Formula, Space group, System, Functional, Remark, Result, lab value
alpha-arsenic telluride, #12, "Co_As (6-fold site), on 1 of 12 sublattice sites", HSE06, doubtful: it includes the strain energy of another functional's geometry, substitution energy E_sub -0.5 eV, -
CsMg₂Hg₂As₃, #47, -, PET-MAD-S 1.6 (machine-learned potential), -, atomic volume 27 Å³/atom, -
AgCuTl₂Cl₆, #139, "(100) face, 6.9 Å thin film", LDA, doubtful: it includes the strain energy of another functional's geometry, surface energy γ 0.3 J/m², -
ScIn₃GaN₅, #44, "(100) face, 3.4 Å thin film", HISS, doubtful: it includes the strain energy of another functional's geometry, surface energy γ 1.1 J/m², -
B-tantalum pentoxide, -, -, HSE12s, -, computed maximum gap around the Fermi energy 4.875 eV; computed highest occupied to lowest unoccupied eigenvalue gap 4.875 eV, Ta2O5 (phase not stated): band gap 4.2 eV (300 K)
Hf₆NO, #148, "(11-20) face, 11.0 Å thin film", PBEsol, -, computed bandgap energy 0.0 eV, -
rock-salt scandium nitride, #225, "Ge_Sc, on 1 of 27 sublattice sites", r2SCAN, -, lattice constant a 4.485 Å; average distance from the dopant site to its 6 nearest neighbors 2.153 Å; relative change in volume per atom -0.870 %, -
BaPd4BiP2, P4/mmm, "As substituting for Bi, 1 in 4", PBEsol, -, N(E) within ~0.4 eV of EF 0.605 states/eV per atom, -
Pd₃Sb₂, #72, "(010) face, 16.3 Å thin film", LDA, doubtful: it includes the strain energy of another functional's geometry, surface energy γ 0.8 J/m², -
Y₂Pt₈P, #8, "Y_Pt[0] (site 2 of 5), pure-element reservoirs, 33-atom supercell", HSE06, doubtful: it includes the strain energy of another functional's geometry, formation enthalpy 1.1 eV, -
CoNiInSb, #4, "(001) face, 15.3 Å thin film", HSE06, doubtful: it includes the strain energy of another functional's geometry, surface energy γ 0.7 J/m², -
TiHf₂TaSe₈, #10, -, r2SCAN+D3(BJ), -, K0 37 GPa, -
BaMg2, P63/mmc, "Ca substituting for Ba, 1 in 12", r2SCAN, -, lattice constant a 6.617 Å; cell length c 10.53 Å; average distance from the dopant site to its 16 nearest neighbors 3.842 Å; relative change in volume per atom -1.414 %, -
LaScSn₆, #123, -, PBEsol, -, N(E) within ~0.4 eV of EF 0.556 states/eV per atom, -
Cs₄Ta₃BiO₁₂, #229, -, PBEsol, -, N(E) within ~0.4 eV of EF 0.548 states/eV per atom, -
WVO₄, #113, "(001) face, 11.1 Å thin film", HSE06, -, max. atomic spin moment ms 1.720 Bohr magnetons, -